Calculated properties

According to ωB97M-V//ωB97X-D3(BJ), gaseous Re(CH3N(CH3)NH)Cl4 (remark: the singlet is spin-contaminated, so the true gap may be twice this; strong spin-orbit coupling is left out) has an energy of the singlet state with respect to the triplet state of 55.5 kJ/mol.
At the PBE0-D3(BJ)//ωB97X-D3(BJ) level, gaseous Ni(EtCp)(CH3) (remark: the singlet is spin-contaminated, so the true gap may be twice this) shows an energy of the singlet state with respect to the triplet state of 37.6 kJ/mol.